Computed values

Formula	System	Method	Remark	Isotropic part of the ⁷⁵As hyperfine interaction [MHz]	⁷⁵As dipolar hyperfine coupling A_dip (A∥ = A_iso + 2A_dip) [MHz]
rutile germanium dioxide	substitutional As impurity at the Ge site adjacent to a H interstitial defect, charge +1, spin 1/2, about C1 symmetry, nucleus: As with 6 O at 1.80 to 2.21 Å, part of the defect and with the most spin	HSE	this charge is never the stable one; the isotropic part lacks core polarization; in a test radical the isotropic part was over 25% off the all-electron value	7589	36.4
gallium arsenide	substitutional Au impurity at the Ga site, charge 0, spin 1, about C3v symmetry, nucleus: As with 3 Ga at 2.43 to 2.46 Å and 1 Au at 2.53 Å, 2.53 Å from the atom with the most spin, mean of 3 alike	PBEsol on HSE06 geometries	the ground state is unsure; sensitive to the k-mesh; the isotropic part lacks core polarization; in a test radical the isotropic part was over 25% off the all-electron value	44.7	29.2